Simulation summary

With r²SCAN+rVV10, we obtain for molybdenum at the vanadium position in MgO9Sr3V2 (space group No. 164) (on 1 of 6 sublattice sites) a total spin moment m_s of the cell of 1 μB and a largest local spin magnetic moment μ_spin of 0.208 μB.
With DFT-LDA, we obtain for AlGePt4Sc2 (space group No. 38) a density of states N(E) averaged over approximately E_F ± 0.4 eV of 0.324 states/eV per atom.